{"formula": "RuCo2Cu", "sg": "C2/m", "case": "+1.2% uniaxial strain along [010]", "xc": "SevenNet-0 (machine-learned potential)", "remark": "not the ground state", "strain energy [meV/atom]": 0.636, "uniaxial stress (+ tensile, − compressive) [GPa]": 1.418}
{"formula": "ordered BiOCl0.75Br0.25", "sg": "Amm2", "case": "(001) in-plane biaxial strain of +3%", "xc": "SevenNet-0+D3(BJ) (machine-learned potential)", "strain energy [meV/atom]": 12.38, "mean in-plane stress (negative in compression) [GPa]": 3.344}
{"formula": "ordered InGa0.5Al0.5O3", "sg": "P-6m2", "case": "[0001]–[11-20] shear strain: +4.5%", "xc": "MACE-MPA-0 (machine-learned potential)", "strain energy [meV/atom]": 7.320, "shear stress σ_s [GPa]": 4.482}
{"formula": "ordered FeGe0.25Si0.75", "sg": "R3", "case": "(0001) in-plane biaxial strain of +3%", "xc": "AM05", "remark": "doubtful: it includes the strain energy of another functional's geometry", "strain energy [meV/atom]": 51.75}
{"formula": "HfTiO4", "sg": "Pmmm", "case": "+2% biaxial strain in the (001) plane, other dimensions held", "xc": "PBEsol", "strain energy [meV/atom]": 16.28, "mean in-plane stress (negative in compression) [GPa]": 11.19}
{"formula": "disilicon dinitride oxide (Si2N2O)", "sg": "Cmc2_1", "case": "(010) in-plane biaxial strain of -2%", "xc": "PET-OMat-S (machine-learned potential)", "strain energy [meV/atom]": 10.19, "mean in-plane stress (negative in compression) [GPa]": -6.585}
{"formula": "gallium monoselenide (GaSe)", "case": "atomically thin sheet, +0.8% in-plane biaxial strain", "xc": "PBE", "strain energy [meV/atom]": 1.093, "average in-plane stress σ_2D (+ tensile, − compressive) [N/m]": 0.678}
{"formula": "δ-NbNi3", "case": "(001) in-plane biaxial strain of -1%", "xc": "PET-MAD-S 1.6 (machine-learned potential)", "strain energy [meV/atom]": 2.636, "mean in-plane stress (negative in compression) [GPa]": -3.587}
{"formula": "ordered Ba0.5Sr0.5ZrO3", "sg": "P4/mmm", "case": "+0.8% [001] uniaxial strain", "xc": "MACE-MPA-0+D3(BJ) (machine-learned potential)", "strain energy [meV/atom]": 0.823, "uniaxial stress (+ tensile, − compressive) [GPa]": 2.185}
{"formula": "ordered Hg0.25Zn0.75S0.5Te0.5", "sg": "P3m1", "case": "(0001) in-plane biaxial strain of -1%", "xc": "PET-OMAD-S (machine-learned potential)", "strain energy [meV/atom]": 1.445, "mean in-plane stress (negative in compression) [GPa]": -0.947}
{"formula": "Nb4CN3", "sg": "P-3m1", "case": "(11-20) in-plane biaxial strain of -2.4%", "xc": "PET-MAD-S 1.6 (machine-learned potential)", "strain energy [meV/atom]": 23.12, "mean in-plane stress (negative in compression) [GPa]": -14.51}
{"formula": "monoclinic ZrO2", "sg": "P21/c", "case": "+2% biaxial strain in the (001) plane, other dimensions held", "xc": "PBEsol", "strain energy [meV/atom]": 14.09, "mean in-plane stress (negative in compression) [GPa]": 9.402}
{"formula": "PtSSe", "case": "atomically thin sheet, -2% in-plane biaxial strain", "xc": "MS2", "strain energy [meV/atom]": 10.76, "average in-plane stress σ_2D (+ tensile, − compressive) [N/m]": -2.244}
{"formula": "orthorhombic caustic soda", "case": "+4.5% (001) biaxial strain, out-of-plane dimension fixed", "xc": "PBEsol", "strain energy [meV/atom]": 7.766, "mean in-plane stress (negative in compression) [GPa]": 2.531}
{"formula": "ordered Hf0.5Zr0.5Se2", "case": "atomically thin sheet, +2% in-plane biaxial strain", "xc": "PBE", "strain energy [meV/atom]": 7.728, "average in-plane stress σ_2D (+ tensile, − compressive) [N/m]": 1.465}
{"formula": "alpha-quartz silicon(IV) oxide", "case": "-1% [11-20] uniaxial strain", "xc": "non-SCC DFTB (tight binding)", "strain energy [meV/atom]": 0.241, "uniaxial stress (+ tensile, − compressive) [GPa]": -0.634}